Crystal  Symmetry  Case  Theory  Remark  Result  experimental value
trigonal Ga2Mo3VC2  P3m1  -  SevenNet-l3i5 (machine-learned potential)  -  volume per atom 13 Å^3/atom  -
hexagonal SnIn  P-6m2  -  PBEsol  -  calculated VBM–CBM gap 0.0 eV  SnIn (phase not stated): band gap 0 eV (a metal, no gap)
orthorhombic ZnIrPt2  Cmmm  cell parameters taken from Pt2NiZn  LDA  -  electronic density of states near the Fermi level (within about 0.2 eV) 0.631 states/eV per atom; average band velocity magnitude at EF 5.690 10⁵ m/s  -
orthorhombic SrSbO2Cl  Cmcm  -  HSE06  -  calculated VBM–CBM gap 4.2 eV  -
Li3CeBi2  P-3m1  -0.75% biaxial strain in the (10-10) plane  PET-OMat-S (machine-learned potential)  -  energy difference ΔE with respect to the unstrained lattice 0.644 meV atom⁻¹; mean biaxial stress (tension positive) -0.570 GPa  -
hexagonal Zr3Y  P-6m2  -  r2SCAN+SOC  -  ΔHf 0.1 eV atom⁻¹  -
trigonal SnInPdMg  P3m1  -  PET-MAD-S 1.6 (machine-learned potential)  -  B0 60 GPa  -
tetragonal Rh3Zr2Mg  P4/mmm  -  PBEsol  -  B0 146 GPa  -
cubic IrCdNaH6  F-43m  -  PBEsol  -  directional harmonic mean hole mass ⟨1/mh*⟩⁻¹ 0.827 mₑ; VRH shear modulus G 28.92 GPa; isotropic Young's modulus in the Voigt–Reuss–Hill (VRH) scheme 74.97 GPa; second-order elastic constant C11 97.91 GPa; second-order elastic constant C12 43.08 GPa  -
GeSi2N4  Fd-3m  at 5 GPa  mBEEF  -  volume per atom 9 Å^3/atom  -
Sr2Cd4AlInSi2  C2  -  r²SCAN  -  volume per atom 24 Å^3/atom  -
quaternary Heusler SnNiCoMn  -  -  LDA+SOC  -  calculated VBM–CBM gap 0.0 eV  -
Zr3TiN4  Pmm2  -  mBEEF  doubtful: it includes the strain energy of another functional's geometry  ΔHf -1.7 eV atom⁻¹  -
rhombohedral Mg3BeTeS3  R3m  -  PBEsol+D3(BJ)  doubtful  directional harmonic mean hole mass ⟨1/mh*⟩⁻¹ 0.664 mₑ  -
orthorhombic ordered InP0.8As0.2  Imm2  -  Hartree-Fock  -  calculated Eg^dir 6.576 eV  -
cubic ZnNaRb2F6  Fm-3m  -  MS-PBEl  doubtful: it includes the strain energy of another functional's geometry  ΔHf -2.3 eV atom⁻¹  -